Computed values

tetragonal Ba3CaMg2 (P4/mmm), Vac_Ca× center, supercell size: 24 atoms by r2SCAN+SOC -> density of states within about 0.4 eV of the Fermi level 1.111 states/eV per atom
orthorhombic GePtSc (Pnma), Au_Pt center, sublattice concentration 1/8 by BEEF-vdW -> density of states within about 0.4 eV of the Fermi level 0.433 states/eV per atom
CsCu4Se3 (P4/mmm), neutral Se vacancy (8-fold site), 32-atom cell by TM -> density of states within about 0.4 eV of the Fermi level 0.595 states/eV per atom
tetragonal GePt2 (I4/mmm), Al_Ge center, sublattice concentration 1/8 by HSE06 hybrid DFT -> density of states within about 0.4 eV of the Fermi level 0.232 states/eV per atom